YIr₄B₄ in P4₂/n, without spin polarization by r2SCAN → ΔE_f -0.62 eV per atom
YIrSi in Pnma, compare: mixture by LDA → volume in the local-density approximation 17.15 Å3/atom, LDA formation energy -1.124 eV per atom